r2SCAN predicts that MgCo2AsP (Fmm2) (Fmm2 order) has a mass density of 5.955 g/cc, an average nearest-neighbor distance of 2.354 angstrom, an a-axis lattice constant of 5.485 angstrom, a lattice parameter b of 16.38 angstrom and a c lattice constant of 9.237 angstrom. r2SCAN predicts that YPo (P63/mmc) has a mass density of 7.738 g/cc, an average nearest-neighbor distance of 3.189 angstrom, an a-axis lattice constant of 4.277 angstrom, a c lattice constant of 8.069 angstrom and a ⟨d⟩ from the Y site to its 6 NNs of 3.189 angstrom. r²SCAN+D3(BJ) gives AgC2Se2O6F6 (P-1) a mass density of 3.333 g/cc, an average nearest-neighbor distance of 1.526 angstrom, an a-axis lattice constant of 5.046 angstrom, a lattice parameter b of 5.134 angstrom and a c lattice constant of 11.16 angstrom. r2SCAN gives Ti2TaNi (P4/mmm) a mass density of 8.971 g/cc, an average nearest-neighbor distance of 2.679 angstrom, an a-axis lattice constant of 2.930 angstrom, a c lattice constant of 7.231 angstrom and a ⟨d⟩ from the Ni site to its 8 NNs of 2.603 angstrom.